{"compound": "alpha-quartz SiO2", "system": "Pb-for-Si substitution, charge -1, spin 1/2, about C1 symmetry, nucleus: Pb with 4 O at 2.10 to 2.18 Å, part of the defect and with the most spin", "method": "r²SCAN on HSE06 geometries", "net spin on the atom (in its Voronoi cell) [electrons]": 0.319}